SnPtS2Te2 (P3m1) | rev-vdW-DF2 | N(E) within ~0.2 eV of EF: 0.392 states/eV per atom
ordered W0.75Mo0.25N (Pm, No. 6) | HSE06 | N(E) within ~0.2 eV of EF: 0.560 states/eV per atom
CaCuGe (P4/nmm) | PBEsol | N(E) within ~0.2 eV of EF: 0.510 states/eV per atom
TaO (tantalum monoxide) (R-3m, No. 166) | PBEsol | N(E) within ~0.2 eV of EF: 0.424 states/eV per atom | avg. Fermi velocity vF: 7.858 10⁵ m/s
ZrIr2Zn (Fm-3m, No. 225), same cell size and shape as ZrCu2Zn | HSEsol | N(E) within ~0.2 eV of EF: 0.047 states/eV per atom
Ba2LiAuAs2 (P-6m2, No. 187), +2% biaxial strain in (10-10), no Poisson relaxation | r²SCAN+rVV10 | N(E) within ~0.2 eV of EF: 0.023 states/eV per atom | E(ε) − E(0): 7.486 meV/atom | mean biaxial stress (tension positive): 2.119 GPa
face-centered cubic gold | PBEsol | N(E) within ~0.2 eV of EF: 0.284 states/eV per atom | avg. Fermi velocity vF: 13.37 10⁵ m/s | G_Hill: 23.71 GPa | Hill Young's modulus EH: 68.05 GPa | c11: 192.8 GPa | c12: 166.4 GPa; vs experiment: shear modulus = 28 GPa (hard), Young's modulus = 80 GPa (fcc, 298 K), C11 = 191 GPa (cubic, 298 K), C12 = 161 GPa (single crystal, 298 K)
YAu5 (P6/mmm, No. 191), same cell size and shape as YZn5 | LDA (VWN) | N(E) within ~0.2 eV of EF: 0.583 states/eV per atom
MgZrCu4 (F-43m, No. 216) | HSE06 | N(E) within ~0.2 eV of EF: 0.331 states/eV per atom
Ca3Cd2As4 (C2/m), on the lattice of Ca3Cd2P4 | LDA | N(E) within ~0.2 eV of EF: 0.141 states/eV per atom
RuRh4Al5 (P4/mmm, No. 123) | HSE06 | N(E) within ~0.2 eV of EF: 0.152 states/eV per atom
Ta2Si3C5 (P3m1, No. 156) | LDA | N(E) within ~0.2 eV of EF: 0.311 states/eV per atom